DFT results

Formula	Symmetry	Case	Functional	Remark	Equilibrium E_a for Ta-vacancy-assisted diffusion from the ground-state site, Ta-rich [eV]	Activation energy for Ta-vacancy-mediated diffusion at equilibrium under N-rich conditions, referenced to the most stable site [eV]
TaN (tantalum nitride)	P-62m	Ga dissolved, rich limits set by the pure elements or spontaneous vacancies, ignoring other compounds	r²SCAN	this method missed its lab check; may not be converged with the cell's size; this route is in doubt	7.32	4.62